DFT results

At the DFT-r2SCAN level, the V_Ga–Cd_Ga center in GaP (gallium phosphide) (remark: Cd_Ga–v_Ga can rearrange into a lower defect) shows a (−2/−3) CTL above the VBM of 0.98 eV and a (−3/−4) CTL above the VBM of 1.46 eV.
At the DFT-HSE06 level, O on N's site in C10H10N2S6Zn in C2/c shows a (+1/0) CTL above the VBM of 1.27 eV, a (+1/0) CTL below the CBM of 2.03 eV, a (0/−1) CTL above the VBM of 2.48 eV and a (0/−1) CTL below the CBM of 0.82 eV.